First-principles data

Q: What does DFT (PBEsol) give for ordered PbTe<sub>0.5</sub>S<sub>0.5</sub> [P4/mmm, #123] (remark: doubtful: the cell and its end members may not have kept one structure)?
A: The mixing energy relative to PbS and PbTe in the Fm-3m structure is 90.66 meV per atom.

Task: estimate the PET-MAD-S 1.6 (machine-learned potential) result for ordered PbTe<sub>0.25</sub>S<sub>0.75</sub> [Pm-3m, #221] (remark: doubtful: the cell and its end members may not have kept one structure).
Answer: mixing energy relative to PbS and PbTe in the Fm-3m structure 74.52 meV per atom